At the PBE+D3 level, rutile-type silicon(IV) oxide shows an energy relative to the P41212 phase of 111.9 meV/atom.